DFT results

Calculations on rhombohedral Sr2AuO2Br in R-3m with BLYP yield a c33 of 74.50 GPa, a c44 of 12.42 GPa, a ν_VRH of 0.327, a longitudinal wave velocity of the polycrystalline aggregate of 3.484 km/s, a speed of sound (shear waves, polycrystal) of 1.768 km/s and an elastic Debye temperature θD of 202.2 K.
With PBEsol, we obtain for tetragonal VWMo2Si8 in P4/mmm a c33 of 505.8 GPa, a c44 of 209.0 GPa, a ν_VRH of 0.171, a longitudinal wave velocity of the polycrystalline aggregate of 8.125 km/s, a speed of sound (shear waves, polycrystal) of 5.120 km/s and an elastic Debye temperature θD of 711.5 K.